Computed values

## Ca2Au2Ga3 in C2/m, No. 12
r2SCAN results
distance between nearest gallium atoms: 2.68 Å
dNN(Au–Ga): 2.69 Å
dNN(Ca–Au): 3.06 Å